DFT results

CoAl (P3m1) was studied in PET-OMat-S (machine-learned potential), where its volume equals 12.7 Å³ per atom.